DFT results

Task: estimate the PBEsol result for BaAlSiN3 [P21].
Answer: harmonic average of the effective mass of holes over crystal directions 0.930 m_e, isotropic shear modulus μ (Hill approximation) 103.8 GPa, Young's modulus (Voigt–Reuss–Hill average) 255.9 GPa, polycrystalline Poisson's ratio ν (Hill average) 0.232 and longitudinal wave speed cL in a polycrystal 7.619 km s⁻¹